With GGA-PBEsol, we obtain for Y2ZnSb4 (P-4m2) a calculated energy gap of 0.0 eV.